Simulation summary

Calculations on Cs2NbBr6 (Fm-3m) with r2SCAN+rVV10 yield a minimum Nb–Br interatomic distance of 2.58 Å and a minimum Cs–Br interatomic distance of 3.78 Å.
With DFT (r2SCAN), we obtain for beta-MgPd3 (Pm-3m) a Fermi-level density of states of 0.91 per eV per atom.
Calculations on PdTaF6 (C2/m) with r2SCAN+rVV10 yield a Pugh's ratio B/G of 2.31, a speed of longitudinal sound waves of 2.79 km/s, a shear-wave speed cs of 1.46 km/s, a Debye sound velocity vD of 1.64 km/s, a Debye temperature (ΘD) of 200 K and a minimum lattice thermal conductivity of 0.53 W m⁻¹ K⁻¹.
Calculations on ScNi4Al3 (R-3m) with DFT (r2SCAN) yield an interband imaginary permittivity ε″ at 0.5 eV of 40, an interband imaginary permittivity ε″ at 0.75 eV of 22, an interband imaginary permittivity ε″ at 1 eV of 18, an interband imaginary permittivity ε″ at 1.25 eV of 16, an interband imaginary permittivity ε″ at 1.5 eV of 16 and an interband imaginary permittivity ε″ at 2 eV of 13.
Calculations on Cs2Li2PbBr6 (C2/m) with r2SCAN+rVV10 yield a hole effective mass at 2° from the c axis of 1.1 m0, a hole effective mass along the b axis of 1.3 m0 and a hole effective mass at 2° from the normal to the bc plane of 14 m0.
With DFT (r2SCAN), we obtain for Hf2NbMn (P4/mmm) a Vzz at the Hf nucleus of 3.00 ×10²¹ V/m², an asymmetry parameter η of the Hf EFG tensor of 0.00, a Hf quadrupolar coupling magnitude of 244 MHz, a highest Hf NQR frequency of 52.4 MHz, a Vzz at the Nb nucleus of 2.70 ×10²¹ V/m² and an asymmetry parameter η of the Nb EFG tensor of 0.00.
Calculations on PrGdZn2As2O2 (P4mm) with DFT (r2SCAN) yield a mn* parallel to the (001) plane of 0.20 m0 and an electron effective mass along c of 1.1 m0.
With DFT (r2SCAN), we obtain for Ca2MgPt2 (C2/c) a perceptual lightness L* of 78, an a* (CIELAB colour) of -1, a color parameter b* of 10 and a CIE 1976 a,b chroma of 10.
With DFT (r2SCAN), we obtain for La6MgCo2 (C2/m) a volume per atom of 29 Å³ per atom.
Calculations on rhombohedral Cr2Se3 with DFT (r2SCAN) yield a bulk modulus B0 of 62 GPa.
Calculations on Na3NpCl6 (R-3) with r2SCAN+U yield a Np spin moment magnitude (with SOC) of 3.59 Bohr magnetons and a total spin magnetic moment with spin-orbit coupling of 3.88 μB per formula unit.
With r2SCAN+U, we obtain for MnSO3 (R-3) a largest magnetic moment from the spin density integrated over an atomic sphere of 4.26 Bohr magnetons.